{"compound": "Zr3Co2In3", "space_group": "P31m", "system": "neutral In vacancy, 24-atom cell, from the pure elements", "method": "GGA-PBEsol", "defect formation energy [eV]": 2.42}
{"compound": "ScPt5P", "space_group": "P4/mmm", "system": "neutral Pt vacancy (12-fold site), 28-atom cell, from the pure elements", "method": "PET-MAD-S 1.6 (machine-learned potential)", "defect formation energy [eV]": 1.31}
{"compound": "Sc4Ir3Ag", "space_group": "P4/mmm", "system": "neutral Ag vacancy, 32-atom cell, from the pure elements", "method": "GGA-PBEsol", "defect formation energy [eV]": 1.20}
{"compound": "InAl3As3Sb", "space_group": "P1", "system": "neutral Al vacancy (next to 3 As and 1 Sb), 32-atom cell, from the pure elements", "method": "LDA", "remark": "doubtful: it includes the strain energy of another functional's geometry", "defect formation energy [eV]": 3.62}
{"compound": "tetragonal Zr-Ti-Zn compound Zr₅TiZn₄", "space_group": "P4/mmm, No. 123", "system": "V_Ti⁰ center, 40-atom cell, from the pure elements", "method": "vdW-DF3-opt1", "remark": "doubtful: it includes the strain energy of another functional's geometry", "defect formation energy [eV]": 1.92}
{"compound": "orthorhombic Ag-Al compound Ag₅Al", "space_group": "Cmmm, No. 65", "system": "V_Ag⁰ center (site 1 of 3), 36-atom cell, Ag-rich", "method": "GGA-PBEsol", "defect formation energy [eV]": 0.83}
{"compound": "tetragonal Sc-Rh-Ga-Al compound ScRhGaAl₄", "space_group": "P4/mmm, No. 123", "system": "V_Al⁰ center, 28-atom cell, from the pure elements", "method": "MS-B86bl", "remark": "doubtful: it includes the strain energy of another functional's geometry", "defect formation energy [eV]": 1.83}
{"compound": "orthorhombic Po₂Rb₂Zn", "space_group": "Ibam, No. 72", "system": "V_Rb⁰ center, 30-atom cell, from the pure elements", "method": "r²SCAN", "defect formation energy [eV]": 2.95}
{"compound": "La2Rh3Ge", "space_group": "R-3m", "system": "neutral La vacancy, 24-atom cell, from the pure elements", "method": "HSE", "remark": "doubtful: it includes the strain energy of another functional's geometry", "defect formation energy [eV]": 1.46}
{"compound": "CdHg2S2Se", "space_group": "C2", "system": "neutral Cd interstitial, 24-atom cell, from the pure elements", "method": "r2SCAN+rVV10", "remark": "doubtful: it includes the strain energy of another functional's geometry", "defect formation energy [eV]": 1.26}
{"compound": "In5Sn2", "space_group": "C2/m", "system": "neutral In vacancy (site 1 of 3), 28-atom cell, In-rich", "method": "r²SCAN", "defect formation energy [eV]": 0.06}
{"compound": "tetragonal BrTe₂Tl₅", "space_group": "I4/mcm, No. 140", "system": "V_Tl⁰ center (12-fold site), 32-atom cell, from the pure elements", "method": "LDA", "remark": "doubtful: it includes the strain energy of another functional's geometry", "defect formation energy [eV]": 1.01}
{"compound": "triclinic Ge₂Si₂Sn₃", "space_group": "P1, No. 1", "system": "Ge_Sn⁰ center (next to 3 Ge and 1 Sn), 28-atom cell, from the pure elements", "method": "r²SCAN", "defect formation energy [eV]": 0.01}
{"compound": "tetragonal La₂Pt₂Pd₄B (lanthanum platinum palladium boride)", "space_group": "I4/mmm, No. 139", "system": "Nᵢ⁰ center, 36-atom cell, from the pure elements", "method": "HSE", "remark": "doubtful: it includes the strain energy of another functional's geometry", "defect formation energy [eV]": 0.22}
{"compound": "cubic VRhSb (vanadium rhodium antimonide)", "space_group": "F4̄3m, No. 216", "system": "Vac_V⁰ center, 24-atom cell, from the pure elements", "method": "optPBE-vdW", "remark": "doubtful: it includes the strain energy of another functional's geometry", "defect formation energy [eV]": -0.42}
{"compound": "tetragonal W-Cr compound WCr₄", "space_group": "I4/m, No. 87", "system": "Hᵢ⁰ center, 25-atom cell, W-rich", "method": "HSE", "remark": "doubtful: it includes the strain energy of another functional's geometry", "defect formation energy [eV]": 0.26}